Computed values

formula  symmetry  theory  result
La2Ru2Sn  C2/c  DFT-r2SCAN  PDOS(EF) of lanthanum 5d orbitals per eV per atom of La 0.28; PDOS(EF) of lanthanum 4f orbitals per eV per atom of La 0.034; PDOS(EF) of ruthenium 4d orbitals per eV per atom of Ru 0.32; PDOS(EF) of tin 5s orbitals per eV per atom of Sn 0.018; PDOS(EF) of tin 5p orbitals per eV per atom of Sn 0.21
CoYGe  P4/nmm, no. 129  DFT-r2SCAN  PDOS(EF) of yttrium 4d orbitals per eV per atom of Y 0.34; PDOS(EF) of cobalt 3d orbitals per eV per atom of Co 0.37; PDOS(EF) of germanium 4s orbitals per eV per atom of Ge 0.004; PDOS(EF) of germanium 4p orbitals per eV per atom of Ge 0.18
Y3Se2  P-3m1, no. 164  r2SCAN+rVV10  PDOS(EF) of yttrium 4d orbitals per eV per atom of Y 0.84; PDOS(EF) of selenium 4p orbitals per eV per atom of Se 0.078
Pt2MgO6  P-31m, no. 162  DFT-r2SCAN  PDOS(EF) of platinum 5d orbitals per eV per atom of Pt 0.34; PDOS(EF) of oxygen 2p orbitals per eV per atom of O 0.26
Ir5WTi4  P4/mmm, no. 123  DFT-r2SCAN  PDOS(EF) of titanium 3d orbitals per eV per atom of Ti 1.17; PDOS(EF) of tungsten 5d orbitals per eV per atom of W 0.70; PDOS(EF) of iridium 5d orbitals per eV per atom of Ir 0.35
Ba7IrAu3  Cm  DFT-r2SCAN  PDOS(EF) of barium 5d orbitals per eV per atom of Ba 0.65; PDOS(EF) of iridium 5d orbitals per eV per atom of Ir 0.13; PDOS(EF) of gold 5d orbitals per eV per atom of Au 0.027
Ca2Pd4As3  I-4m2  DFT-r2SCAN  PDOS(EF) of calcium 3d orbitals per eV per atom of Ca 0.19; PDOS(EF) of palladium 4d orbitals per eV per atom of Pd 0.32; PDOS(EF) of arsenic 4s orbitals per eV per atom of As 0.026; PDOS(EF) of arsenic 4p orbitals per eV per atom of As 0.44
Al5Ru6Fe  Cmmm, no. 65  DFT-r2SCAN  PDOS(EF) of iron 3d orbitals per eV per atom of Fe 0.38; PDOS(EF) of ruthenium 4d orbitals per eV per atom of Ru 1.07; PDOS(EF) of aluminum 3p orbitals per eV per atom of Al 0.13
InPtPu  P-62m, no. 189  DFT-r2SCAN  PDOS(EF) of plutonium 6d orbitals per eV per atom of Pu 0.56; PDOS(EF) of plutonium 5f orbitals per eV per atom of Pu 1.54; PDOS(EF) of platinum 5d orbitals per eV per atom of Pt 0.16; PDOS(EF) of indium 5s orbitals per eV per atom of In 0.031; PDOS(EF) of indium 5p orbitals per eV per atom of In 0.45
In2Ag2MgBa  P-3m1, no. 164  DFT-r2SCAN  PDOS(EF) of barium 5d orbitals per eV per atom of Ba 0.79; PDOS(EF) of silver 4d orbitals per eV per atom of Ag 0.051; PDOS(EF) of indium 5s orbitals per eV per atom of In 0.038; PDOS(EF) of indium 5p orbitals per eV per atom of In 0.71
Ba3Pd2Zn4  C2/m  DFT-r2SCAN  PDOS(EF) of barium 5d orbitals per eV per atom of Ba 0.88; PDOS(EF) of palladium 4d orbitals per eV per atom of Pd 0.12; PDOS(EF) of zinc 3d orbitals per eV per atom of Zn 0.006
Mn4NbP2  P42/mnm, no. 136  DFT-r2SCAN  PDOS(EF) of niobium 4d orbitals per eV per atom of Nb 0.84; PDOS(EF) of manganese 3d orbitals per eV per atom of Mn 0.67; PDOS(EF) of phosphorus 3p orbitals per eV per atom of P 0.055
AuAg3  Pmmm, no. 47  DFT-r2SCAN  PDOS(EF) of silver 4d orbitals per eV per atom of Ag 0.039; PDOS(EF) of gold 5d orbitals per eV per atom of Au 0.079
Ga5Rh  I4/mcm, no. 140  DFT-r2SCAN  PDOS(EF) of rhodium 4d orbitals per eV per atom of Rh 0.26; PDOS(EF) of gallium 4s orbitals per eV per atom of Ga 0.088; PDOS(EF) of gallium 4p orbitals per eV per atom of Ga 0.30
CuGe2Se4  P-42m, no. 111  r2SCAN+rVV10  PDOS(EF) of copper 3d orbitals per eV per atom of Cu 0.12; PDOS(EF) of germanium 4s orbitals per eV per atom of Ge 0.26; PDOS(EF) of germanium 4p orbitals per eV per atom of Ge 0.18; PDOS(EF) of selenium 4p orbitals per eV per atom of Se 0.29
Fe2LaSi2  I4/mmm, no. 139  DFT-r2SCAN  PDOS(EF) of lanthanum 5d orbitals per eV per atom of La 0.50; PDOS(EF) of lanthanum 4f orbitals per eV per atom of La 0.061; PDOS(EF) of iron 3d orbitals per eV per atom of Fe 0.79; PDOS(EF) of silicon 3p orbitals per eV per atom of Si 0.15
Sn2CuSc  Cmcm, no. 63  DFT-r2SCAN  PDOS(EF) of scandium 3d orbitals per eV per atom of Sc 0.80; PDOS(EF) of copper 3d orbitals per eV per atom of Cu 0.056; PDOS(EF) of tin 5s orbitals per eV per atom of Sn 0.059; PDOS(EF) of tin 5p orbitals per eV per atom of Sn 0.20
NiNb3N  Cmcm, no. 63  DFT-r2SCAN  PDOS(EF) of niobium 4d orbitals per eV per atom of Nb 1.23; PDOS(EF) of nickel 3d orbitals per eV per atom of Ni 1.11; PDOS(EF) of nitrogen 2p orbitals per eV per atom of N 0.093
CuY4Te2Se  P2/m, no. 10  r2SCAN+rVV10  PDOS(EF) of yttrium 4d orbitals per eV per atom of Y 0.99; PDOS(EF) of copper 3d orbitals per eV per atom of Cu 0.086; PDOS(EF) of tellurium 5s orbitals per eV per atom of Te 0.005; PDOS(EF) of tellurium 5p orbitals per eV per atom of Te 0.13; PDOS(EF) of selenium 4p orbitals per eV per atom of Se 0.056
Ti8NiCu3S16  R3m, no. 160  DFT-r2SCAN  PDOS(EF) of copper 3d orbitals per eV per atom of Cu 0.088; PDOS(EF) of nickel 3d orbitals per eV per atom of Ni 0.64; PDOS(EF) of titanium 3d orbitals per eV per atom of Ti 1.30; PDOS(EF) of sulfur 3p orbitals per eV per atom of S 0.11
Yb2Ge  Pnma  DFT-r2SCAN  PDOS(EF) of ytterbium 5d orbitals per eV per atom of Yb 0.056; PDOS(EF) of ytterbium 4f orbitals per eV per atom of Yb 0.53; PDOS(EF) of germanium 4s orbitals per eV per atom of Ge 0.002; PDOS(EF) of germanium 4p orbitals per eV per atom of Ge 0.080
SnZnBa  P63/mmc, no. 194  DFT-r2SCAN  PDOS(EF) of barium 5d orbitals per eV per atom of Ba 0.33; PDOS(EF) of zinc 3d orbitals per eV per atom of Zn 0.003; PDOS(EF) of tin 5s orbitals per eV per atom of Sn 0.004; PDOS(EF) of tin 5p orbitals per eV per atom of Sn 0.17
MoAm2N4  Fddd, no. 70  DFT-r2SCAN  PDOS(EF) of americium 6d orbitals per eV per atom of Am 0.069; PDOS(EF) of americium 5f orbitals per eV per atom of Am 1.39; PDOS(EF) of molybdenum 4d orbitals per eV per atom of Mo 0.10; PDOS(EF) of nitrogen 2p orbitals per eV per atom of N 0.15
Bi2IrSr6  P-62m, no. 189  r2SCAN+rVV10  PDOS(EF) of strontium 4d orbitals per eV per atom of Sr 0.25; PDOS(EF) of iridium 5d orbitals per eV per atom of Ir 0.076; PDOS(EF) of bismuth 6s orbitals per eV per atom of Bi 0.010; PDOS(EF) of bismuth 6p orbitals per eV per atom of Bi 0.085